formula, symmetry, case, theory, remark, result
CsBr2F, P4mm, -, r2SCAN+rVV10, -, theoretical minimum direct energy gap 2.18 eV
SrCuO2, Cmcm, -, vdW-DF-cx, -, total magnetic moment per atom 0.00 μB per atom
PbLaO2Cl, P2_1/m, -, r²SCAN, -, static dielectric constant 13.4
BeB2, Cmcm, -, "PBEsol, fully quasi-harmonic", -, PBEsol orientation-averaged coefficient of linear thermal expansion α at 300 K in the full quasiharmonic approximation 5.2 ppm/°C
CH3O2N, P-1, -, r2SCAN+D4, -, E_f -0.86 eV per atom
Mg3NiPt2Sn3, I-4m2, "wavelength: 633, thickness: 10", r²SCAN, -, average C_abs/V of a small sphere in water (λ = 400–700 nm) 37.7 μm² per μm³; average C_abs/V of a small sphere in water (λ = 700–1350 nm) 2.5 μm² per μm³; ⟨ε_2^inter⟩ (λ = 800–2500 nm) 25.5
TaO, Pm-3m, -, r²SCAN, -, total magnetic moment per atom 0.00 μB per atom
KMgBr2Cl, Cmcm, -, r2SCAN+rVV10, -, E_f -1.98 eV per atom
LiMg2In3, Pmma, -, GGA-PBEsol, -, volume per atom 21.5 Å3/atom
Cs2BaF4, Pbam, -, r²SCAN, -, volume per atom 25.7 Å3/atom
Tl4Al3Ge3O12Cl, P-43n, -, DD-r2SCANH with spin-orbit coupling, -, minimum direct energy gap less the fundamental gap with the dielectric-dependent hybrid DD-r²SCANH 0.00 eV
NaHoS2, R-3m, -, r2SCAN+rVV10, 4f moments left out, total magnetic moment per atom 0.00 μB per atom